Formula; Case; Method; Remark; Lower bound on the uptake rate on W(110) relative to that on SiOCH at 150 °C, as log10; Upper limit of log10(R_W(110)/R_SiOCH) for uptake at 150 °C
bare W(110) vs. methylated amorphous SiO2 standing in for SiOCH, σ(Si-CH3) = 2.8 nm⁻², σ(OH) = 1.4 nm⁻²; "initial uptake of bis(ethylcyclopentadienyl)ruthenium after the inhibitor butanal (100 Pa; a full layer wherever it stays), precursor partial pressure 10 Pa"; transition-state theory on r2SCAN+rVV10 (no better than guessing on published processes); "this method missed its lab check on sticking probabilities; first steps on ideal surfaces, not a film's selectivity; one patch of a glass that a learned potential made; the limits are for a further step that takes 1 s or no time; the slab may have a lower form; this approach missed its lab check on selectivity; uptake on SiOCH may be too high; uptake on W(110) may be too high"; -1.7; 2.2